We ran MACE-MPA-0 (machine-learned potential) on AgAl₅BaNi [C2/c, monoclinic] and found that its volume is 19.7 Å³ per atom.
When Pd₈Sc [I4/mmm, tetragonal] is calculated with DFT (PBEsol), the lowest optical phonon at the zone centre (negative if imaginary) is 126.5 cm⁻¹.
When Fe₅Sc₄Zr [P4/mmm, tetragonal] is calculated with MACE-MPA-0 (machine-learned potential), the shear modulus (Hill average) is 45.71 GPa, the Young's modulus (Hill average) is 121.4 GPa, the elastic constant C11 is 194.7 GPa, the elastic constant C12 is 80.22 GPa, the elastic constant C13 is 78.26 GPa and the elastic constant C33 is 198.2 GPa.
When Ti4FeRh [P4/mmm] is calculated with SevenNet-0 (machine-learned potential) (remark: without LO-TO splitting), the highest zone-center phonon frequency is 243 cm⁻¹.
We ran PET-OMAD-S (machine-learned potential) on Cd₄S₃Se₂Zn [R3m, rhombohedral] (remark: without LO-TO splitting) and found that its highest zone-center phonon frequency is 294 cm⁻¹.
When FeNi₈Pt₃ [P2/m, monoclinic] (+3% biaxial strain in the (100) plane) is calculated with DFT (r2SCAN), the net magnetic moment is 0.89 μB per atom.
We ran DFT (LDA) on BiIn₂Te [R3̄m, rhombohedral] and found that its formation energy is -0.13 eV per atom.
We ran vdW-DF3-opt1 on GaSnO3 [P-31m] and found that its mean electron effective mass is 0.22 electron masses.
When Ga₄In₂S₃Te₃ [Cm, monoclinic] (+2.25% shear strain between [010] and [001]) is calculated with r2SCAN+D3(BJ), the energy relative to the unstrained cell is 0.464 meV/atom and the shear stress is 0.243 GPa.
When Ti3W2Rh [I4/mmm] (I4/mmm order with 56% unlike pairs) is calculated with DFT (LDA) (remark: doubtful: it includes the strain energy of another functional's geometry), the energy relative to the P4/mmm order is -1.137 meV/atom.
We ran DFT (PBEsol) on CPb₂Si [R3m, rhombohedral] and found that its formation energy is 0.64 eV per atom.
When CNbTi [P3̄m1, trigonal] (P-3m1 order with 12% unlike pairs) is calculated with DFT (PBEsol), the density of states within about 0.4 eV of the Fermi level is 0.747 states/eV per atom.